Simulation summary

r2SCAN+rVV10 run on P4/mmm MnPd(110) on Fm-3m CaF2(110) (remark: this method failed a lab check: work of separation) finished: interface separation energy = 0.75 J/m2
a dielectric-dependent hybrid with spin–orbit coupling run on SrTiO3/SrSn0.75Ti0.25O3 on KNbO3(001) finished: valence band offset ΔEv (positive if lower in SrSn0.75Ti0.25O3) = 0.799 eV, calculated band gap Eg of SrTiO3 = 3.355 eV, calculated band gap Eg of SrSn0.75Ti0.25O3 = 5.218 eV
a dielectric-dependent hybrid with spin–orbit coupling run on Na0.5K0.5TaO3–KTaO3 heterointerface grown on SrTiO3(001) (remark: this method failed a lab check: barrier for electrons) finished: conduction band offset ΔEc (positive if lower in Na0.5K0.5TaO3) = -0.173 eV
r2SCAN with hybrid band edges run on amorphous Al0.8Nb0.2O1.7 gate dielectric on 4H-SiC (remark: a learned potential made the glass; this method failed a lab check: barrier for electrons) finished: electron tunneling barrier = 0.598 eV
a dielectric-dependent hybrid with spin–orbit coupling run on β-Ga1.75Al0.25O3–β-AlGaO3 heterointerface grown on β-AlGaO3(001) finished: conduction band offset ΔEc (positive if lower in β-Ga1.75Al0.25O3) = 0.786 eV, calculated band gap Eg of β-Ga1.75Al0.25O3 = 5.453 eV, calculated band gap Eg of β-AlGaO3 = 6.349 eV
r2SCAN meta-GGA run on amorphous Zr0.9Al0.1O1.95 on 3C-SiC (remark: a learned potential made the glass; this method failed its lab check) finished: density ρ of the insulating film = 5.057 g cm⁻³, insulator ε∞ = 4.309
r2SCAN+rVV10 run on Zr(10-11) [P6_3/mmc]/SnSe(100) [Pnma] stack finished: smallest cross-interface atomic separation = 2.60 angstrom, interface dipole barrier = -0.04 eV
r2SCAN meta-GGA run on H_i at the In0.25Ga0.75N/GaN(0001) heterointerface, sheet concentration of 2.85×10¹⁴ atoms/cm² finished: energy difference, bulk interstitial in GaN minus principal interface site = 0.57 eV, energy of an interstitial at the interface relative to the main interface site = 0.00 eV, energy difference, bulk interstitial in In0.25Ga0.75N minus principal interface site = 0.04 eV